Simulation summary

[transition-state theory on ωB97M-V//r²SCAN+rVV10] Si0.5Ge0.5(100), with OH on each dimer's Si and H on its Ge, on alternate sides of the row, reaction BuSH → SBu* + H* (by S-H scission, opening one of the surface's Si-Ge bonds; BuSH = butanethiol), lateral cell area 1.22 nm², under 10 Pa of gas (remark: r2SCAN+rVV10 missed its lab check on sticking probabilities; one random arrangement of the alloy): Arrhenius activation energy referenced to the adsorbed state at 250 °C = 1.31 eV, log10 of the first-order rate constant for reaction of the adsorbed species, in s⁻¹, at 250 °C = -0.5, common logarithm of the rate coefficient for the reverse process (per second) at 250 °C = -2.6, log10 of forward reaction events per site per second at 250 °C, disregarding the reverse reaction = -8.0
[r2SCAN] sinoite (Si2N2O), complex formed by the H interstitial and a F-on-O substitution, lowest-energy structure taken separately for each charge (remark: not checked against measurements): relaxation volume (charge state -2, electron reservoir at the VBM) = 4.8 Å3, relaxation volume of the defect with charge -2, electron chemical potential at the CBM = -16.5 Å3, gradient of formation energy against tensile biaxial strain, (001) plane, charge -2, p-type limit (EF at VBM) = -14 meV/%, strain sensitivity of the charged-state formation energy at the VBM, q = -2, uniaxial tensile stress along [100], signed per unit tensile strain = 0 meV/%
[PBEsol ΔSCF on r²SCAN+rVV10 geometries] pristine RuAl(110), N atom (in C2H7NSi; bonded to 2 C and Si, and to Al of the surface) of reacted SiH3(NMe2) (split into C2H7NSi (on Al and Ru) and 2 × H (on Ru)), areal coverage of 1.00 per square nanometer (remark: not checked against measurements; other products may be lower): core-level N 1s binding-energy shift (relative to N bonded to 2 C and Si in gaseous SiH3(NMe2), after adding the adsorbate-free surface's work function) = -1.10 eV
[rev-vdW-DF2] elementary step H2* → 2 H* on RhAl(110) with mixed Al/Rh termination (remark: not checked against measurements): reaction energy with each species adsorbed separately = -0.47 eV